GaTe (space group R-3m) was studied in hybrid DFT (HSE06), where its calculated VBM–CBM gap equals 0.6 eV. Experimentally, GaTe (layered, C2/m) has a band gap of 1.8 eV (0 K).